First-principles data

the gas-phase ion-pair formation e⁻ + GaMe(iBu) → GaMe⁺ + iBu⁻ + e⁻ was studied in ωB97M-V//ωB97X-D3(BJ) (remark: not checked against measurements), where its thermochemical threshold energy at 0 K equals 8.99 eV.

the surface step Al(CH3)2* + RuCl2(CO)3* → Al(CH3)2Cl* + RuCl(CO)3* on the aluminum-terminated (100) face of RuAl was studied in r2SCAN+rVV10//rev-vdW-DF2 (remark: the same calculation in rev-vdW-DF2 missed its lab check; close to its periodic image, so may depend on the cell's size; no saddle, as the path falls straight to the products; the top lies below the separated reactants or products), where its energy of the proposed path's top above the separately adsorbed reactants equals -0.05 eV.